Computed values

- BaSiO$_3$(001) covered by CoSi(100): r2SCAN+rVV10 smallest cross-interface atomic separation 2.04 Å, interface dipole 2.60 eV
- Y$_2$GeO$_5$(20$\bar{1}$) deposited on AlP(110): r2SCAN+rVV10 with HSE06 band edges band offset VBM(film) − VBM(substrate) -2.39 eV, band offset CBM(film) − CBM(substrate) 1.21 eV
- rhombohedral LaAlO$_3$(10$\bar{1}$4) covered by Si(110): r2SCAN+rVV10 work of separation W$_{sep}$ 2.07 J m-2, smallest cross-interface atomic separation 1.75 Å, interface dipole 2.46 eV
- monolayer SnSe2 on MoSi2(110): r2SCAN+rVV10 with HSE06 band edges (remark: the sheet didn't stay whole; this method failed a lab check: a barrier's change between two contacts, against spectra) n-SBH 0.596 eV, p-SBH 0.839 eV
- TiNi$_3$ contact on In$_2$AsP(110): r2SCAN areal energy density of the interface 1.06 J m-2
- AgCd$_2$GaS$_4$(100) covered by Ti$_5$Si$_4$(001): r2SCAN+rVV10 smallest cross-interface atomic separation 2.40 Å, interface dipole -0.68 eV
- double-layer Ta$_3$SiTe$_6$: r2SCAN+rVV10 (remark: this method failed a lab check: work of separation) ideal work of separation 0.365 J m-2
- interface of KNbO$_3$ with Sr$_{0.5}$Pb$_{0.5}$Hf$_{0.5}$Sn$_{0.5}$O$_3$ on KNbO$_3$(001): a dielectric-dependent hybrid + spin-orbit coupling band offset VBM(first layer) − VBM(second layer) -0.533 eV, computed bandgap of the first layer 2.889 eV, computed bandgap of the second layer 4.164 eV